{"formula": "V-Pd-Au compound VPd5Au2", "sg": "I4/mmm", "case": "Au-197 Moessbauer spectrometry", "xc": "r2SCAN", "gold quadrupole splitting Δ [mm/s]": 0.26, "EFG tensor eigenvalue Vzz for Au [×10²¹ V/m²]": 2.48, "EFG asymmetry parameter η at the Au site": 0.01}
{"formula": "cobalt nickel platinum nitride (Co2NiPtN)", "sg": "P4/mmm", "xc": "r2SCAN", "logarithmic volume derivative of the magnetic moment": 0.48, "bulk modulus of elasticity [GPa]": 225}
{"formula": "calcium bismuth hafnium oxide (CaBi2HfO6)", "sg": "R3", "case": "Nb_Hf center", "xc": "r2SCAN with HSE06 band edges", "(0/+1) level relative to the valence band maximum [eV]": 3.10, "(0/+1) level's depth below the conduction band minimum [eV]": 1.19, "(−3/−1) level relative to the valence band maximum [eV]": 3.44, "(−3/−1) level's depth below the conduction band minimum [eV]": 0.85}
{"formula": "Bi(0001) on YB6(111)", "xc": "r2SCAN+rVV10", "contact angle [degrees]": 29}
{"formula": "Zr-Ir-Au compound Zr3Ir2Au3", "sg": "P-62m", "xc": "r2SCAN", "Ir quadrupolar coupling constant CQ (absolute value) [MHz]": 501, "highest zero-field quadrupole resonance frequency of the Ir nuclei [MHz]": 251, "EFG tensor eigenvalue Vzz for Au [×10²¹ V/m²]": 27.1, "EFG asymmetry parameter η at the Au site": 0.12, "Au quadrupolar coupling constant CQ (absolute value) [MHz]": 358, "highest zero-field quadrupole resonance frequency of the Au nuclei [MHz]": 180}
{"formula": "Y-Hf-Ir-Ga compound Y2HfIr4Ga3", "sg": "P-4m2", "xc": "r2SCAN", "EFG asymmetry parameter η at the Y site": 0.12, "EFG tensor eigenvalue Vzz for Hf [×10²¹ V/m²]": 5.31, "Hf quadrupolar coupling constant CQ (absolute value) [MHz]": 433, "highest zero-field quadrupole resonance frequency of the Hf nuclei [MHz]": 92.7}
{"formula": "Ru-Au-Al compound Ru4AuAl5", "sg": "P4/mmm", "xc": "r2SCAN", "EFG tensor eigenvalue Vzz for Au [×10²¹ V/m²]": -22.2, "EFG asymmetry parameter η at the Au site": 0.00, "Au quadrupolar coupling constant CQ (absolute value) [MHz]": 293, "highest zero-field quadrupole resonance frequency of the Au nuclei [MHz]": 147}
{"formula": "CrNiPt", "sg": "Imm2", "xc": "r2SCAN", "EFG asymmetry parameter η at the Cr site": 0.29}
{"formula": "NbRuIrPt", "sg": "Pmmm", "xc": "r2SCAN", "Ru quadrupolar coupling constant CQ (absolute value) [MHz]": 27.5, "highest zero-field quadrupole resonance frequency of the Ru nuclei [MHz]": 7.49, "EFG tensor eigenvalue Vzz for Ir [×10²¹ V/m²]": 5.29, "EFG asymmetry parameter η at the Ir site": 0.16, "Ir quadrupolar coupling constant CQ (absolute value) [MHz]": 104, "highest zero-field quadrupole resonance frequency of the Ir nuclei [MHz]": 52.4}
{"formula": "Cs3K2OsO6", "sg": "C2/m", "xc": "r2SCAN", "EFG tensor eigenvalue Vzz for Os [×10²¹ V/m²]": 23.5, "EFG asymmetry parameter η at the Os site": 0.77}
{"formula": "Zr-Au compound Zr5Au3", "sg": "P63/mcm", "xc": "r2SCAN", "EFG tensor eigenvalue Vzz for Au [×10²¹ V/m²]": 21.5, "EFG asymmetry parameter η at the Au site": 0.28, "Au quadrupolar coupling constant CQ (absolute value) [MHz]": 284, "highest zero-field quadrupole resonance frequency of the Au nuclei [MHz]": 144}
{"formula": "potassium thallium bromide (K2TlBr3)", "sg": "Immm", "xc": "r2SCAN+rVV10", "square root of the a-axis mean-square displacement of Br at 298 K [angstrom]": 0.176, "root-mean-square displacement of bromine atoms along b at 298 K [angstrom]": 0.177, "rms thermal displacement of Br atoms parallel to c at 298 K [angstrom]": 0.175}
{"formula": "Ti-Al compound TiAl", "sg": "Pmma", "xc": "r2SCAN + spin-orbit coupling", "MAE/V [MJ/m³]": 0.026, "MCA energy [meV per magnetic atom]": 0.0053}
{"formula": "scandium niobium iridium antimonide (ScNbIr2Sb2)", "sg": "Pmn21", "xc": "r2SCAN + spin-orbit coupling", "remark": "The undoped crystal's own electrons and holes change the coefficient by 10 μV/K or more up to 10¹⁸ per cm³ at 600 K and up to 10¹⁹ at 900 K, and the second set's often at heavier doping and lower temperature too. Those values, of which some even have their sign reversed, hang on the gap, and on giving electrons and holes the same relaxation time. HSE06 gives these bands a gap of 0.94 eV", "Seebeck coefficient α at 300 K without doping [μV/K]": -34}
{"formula": "indium gallium fluoride (InGa2F9)", "sg": "P321", "xc": "r2SCAN", "In RMS displacement per axis at 0 K [angstrom]": 0.035, "Ga RMS displacement per axis at 0 K [angstrom]": 0.037, "F RMS displacement per axis at 0 K [angstrom]": 0.063}
{"formula": "strontium gold arsenide (SrAu2As4)", "sg": "Fddd", "xc": "r2SCAN+rVV10", "Au quadrupolar coupling constant CQ (absolute value) [MHz]": 853, "highest zero-field quadrupole resonance frequency of the Au nuclei [MHz]": 428}